DFT results

Calculations on ScGa$_{7}$Al$_{2}$O$_{15}$ in R$\bar{3}$ with r2SCAN meta-GGA yield a static relative permittivity ε$_{r}$ screening a point charge of 13.9.